Calculated properties

crystal & symmetry & method & mean atomic volume [Å^3/atom] \\
\hline
BeCo$_2$ & #139 & r2SCAN meta-GGA & 9.4 \\
Zr3NbZn2 & P4/mmm & r2SCAN meta-GGA & 19.1 \\